First-principles data

Task: estimate the WC result for IrRh3P4S4 (R3) (remark: doubtful: it includes the strain energy of another functional's geometry).
Answer: mixing enthalpy with respect to P213 IrPS and P213 RhPS -0.453 meV atom⁻¹